DFT results

crystal & functional & remark & log10 of the rate constant in s⁻¹ at 300 °C in 100 Pa of N2 \\
\hline
gas-phase reaction SiH3OCH(CH3)2 → CH3C(CH3)O + SiH4 & transition-state theory on ωB97M(2)//PBE0-D3(BJ) with Lindemann falloff & the same calculation in ωB97M-V missed its lab check on main-group rates & -13.5 \\